r2SCAN ΔSCF on r2SCAN+rVV10 geometries run on (101) face of alpha-cristobalite SiO2 carrying 4.9 hydroxyls per square nanometre as single silanols, C atom (in C6H19GaHfN3O2; bonded to 3 H and N; one of 6 alike) of the adsorbed product of the step Ga-O-H* + Hf(NMe2)4 → Ga-O-Hf(NMe2)3* + HNMe2 (earlier: GaMe3 binds at O-H and loses Me as CH4, then H2O replaces the grafted group's Me with OH, releasing CH4 (twice)), 0.61 nm⁻² coverage (remark: not checked against measurements; the product may have lower forms) finished: core-level C 1s binding-energy shift (relative to C bonded to 3 H and N in gaseous Hf(NMe2)4) = 0.20 eV, initial-state part of the C 1s shift (relative to C bonded to 3 H and N in gaseous Hf(NMe2)4) = 0.61 eV, final-state (screening) part of the C 1s shift (relative to C bonded to 3 H and N in gaseous Hf(NMe2)4) = -0.41 eV
HSE06 ΔSCF on r2SCAN+rVV10 geometries run on monoclinic HfO2(-111) hydroxylated to 2.3 bridged and 2.3 terminal OH groups/nm², C atom (bonded to N and 2 C; C-N 1.35 Å, C-C 1.40 to 1.41 Å) of intact adsorbed benzotriazole, 0.76 nm⁻² coverage (remark: not checked against measurements) finished: core-level C 1s binding-energy shift (relative to C bonded to N and 2 C in gaseous benzotriazole, 1.36, 1.39 and 1.41 Å from its heavy neighbours) = -0.43 eV